r²SCAN run on YbIn2S4 in Cccm, #66 finished: nearest-neighbour bond length d(In–S) = 2.44 Å, nearest-neighbour bond length d(Yb–S) = 2.96 Å
r²SCAN run on MnNi14Ge in P4/mmm finished: nearest-neighbour spacing d(Ni–Ni) = 2.45 Å, nearest-neighbour bond length d(Mn–Ni) = 2.48 Å, nearest-neighbour bond length d(Ni–Ge) = 2.48 Å
r²SCAN run on ZrTaCo in Fmmm, #69 finished: nearest-neighbour spacing d(Co–Co) = 2.59 Å, nearest-neighbour bond length d(Ta–Co) = 2.61 Å, nearest-neighbour bond length d(Zr–Co) = 2.69 Å
r²SCAN run on Sr3Al2TaO9 in P-3m1 finished: nearest-neighbour bond length d(Al–O) = 1.91 Å, nearest-neighbour bond length d(Ta–O) = 1.97 Å, nearest-neighbour bond length d(Sr–O) = 2.68 Å
r²SCAN run on Mn2Rh9Zn in P4/mmm, #123 finished: nearest-neighbour bond length d(Mn–Rh) = 2.67 Å, nearest-neighbour spacing d(Rh–Rh) = 2.68 Å, nearest-neighbour bond length d(Rh–Zn) = 2.69 Å
r²SCAN run on BaY3F11 in Pmma finished: nearest-neighbour bond length d(Y–F) = 2.17 Å, nearest-neighbour bond length d(Ba–F) = 2.41 Å
r²SCAN+U run on Rb3Pu2Br8 in C2/m, #12 finished: nearest-neighbour bond length d(Pu–Br) = 2.88 Å, nearest-neighbour bond length d(Rb–Br) = 3.32 Å
r²SCAN run on Au4SnSb in P1, #1 finished: nearest-neighbour bond length d(Au–Sn) = 2.75 Å, nearest-neighbour bond length d(Au–Sb) = 2.77 Å, nearest-neighbour spacing d(Au–Au) = 2.80 Å
r²SCAN run on V6Rh12Zn in R-3, #148 finished: nearest-neighbour bond length d(V–Rh) = 2.49 Å, nearest-neighbour bond length d(Rh–Zn) = 2.74 Å
r²SCAN+rVV10 run on LaPdBi in P6_3/mmc, #194 finished: nearest-neighbour bond length d(Pd–Bi) = 2.73 Å, nearest-neighbour bond length d(La–Pd) = 3.41 Å
r²SCAN run on Y6Co2Au in Immm finished: nearest-neighbour spacing d(Co–Co) = 2.17 Å, nearest-neighbour bond length d(Y–Co) = 2.76 Å, nearest-neighbour bond length d(Y–Au) = 2.93 Å
r²SCAN run on Sc3Ru2Cu in P4/mmm, #123 finished: nearest-neighbour bond length d(Sc–Ru) = 2.71 Å, nearest-neighbour bond length d(Sc–Cu) = 2.82 Å
r²SCAN run on Ca11Au4Sn9 in Cmmm, #65 finished: nearest-neighbour bond length d(Ca–Au) = 2.96 Å, nearest-neighbour bond length d(Au–Sn) = 3.03 Å, nearest-neighbour bond length d(Ca–Sn) = 3.28 Å
r²SCAN+rVV10 run on Fr2PtH4 in I4/mmm finished: nearest-neighbour bond length d(Pt–H) = 1.65 Å, nearest-neighbour bond length d(Fr–H) = 3.17 Å
r²SCAN run on Cs2As2OF10 in P2_1/m, #11 finished: nearest-neighbour bond length d(As–F) = 1.74 Å, nearest-neighbour bond length d(As–O) = 1.77 Å, nearest-neighbour bond length d(Cs–F) = 3.12 Å
r²SCAN+rVV10 run on KLa2S3 in P6_3/mmc, #194 finished: nearest-neighbour bond length d(La–S) = 2.88 Å, nearest-neighbour bond length d(K–S) = 3.21 Å